First-principles data

| compound | space group | case | functional | remark | result |
|---|---|---|---|---|---|
| trigonal BaNiO2 | P3121 | - | HSE06 | - | mass density 5.709 g/cm³; average nearest-neighbour interatomic distance 2.113 Å; lattice constant a 5.820 Å; c 6.783 Å; mean bond length at the Ni site for 4-fold coordination 1.959 Å |
| FeB-type ZrGe(001) | - | film 13.4 angstroms in thickness | PBEsol | - | density of states within about 0.2 eV of the Fermi energy 0.524 states/eV per atom |
| TiMoCN | P3 | neutral N vacancy, 36-atom cell, from the pure elements | optPBE-vdW | doubtful: it includes the strain energy of another functional's geometry | formation energy 2.0 eV |
| CuHgF5 | P-1 | neutral Hg vacancy, 28-atom cell, from the pure elements | mBEEF | doubtful: it includes the strain energy of another functional's geometry | formation energy 5.5 eV |
| tetragonal ordered Mg0.5Hg0.5SiAs2 | I-4 | Te_As center, substituted fraction x = 1/20 | PBEsol+D3(BJ) | - | theoretical largest E_g near the Fermi energy 0.662 eV; theoretical energy separation between the highest filled and lowest empty states 0.000 eV |
| InCdTiCl6 | P312 | (11-20) surface, 9.9 Å film | PET-OMat-S (machine-learned potential) | - | E_surf 0.1 J m⁻² |
| In5GaSb6 | P1 | Pb substituting for In (site 2 of 3), 1 in 15 | SevenNet-0 (machine-learned potential) | - | substitution energy E_sub 0.4 eV |
| monoclinic SrScAgTe3(100) | P21/m | film 16.2 angstroms in thickness | HISS+SOC | - | ionization potential 5.7 eV |